Simulation summary

## Zr5Rh2Pt (space group Fmmm), Au substituting for Rh, 1 in 8
SOGGA11 results
remark: doubtful: it includes the strain energy of another functional's geometry
substitution energy: 0.53 eV

## Ga₂AlN₂P (space group #186), Si replacing P (Si_P), 1 in 6
DFT-HSE06 results
substitution energy: 1.71 eV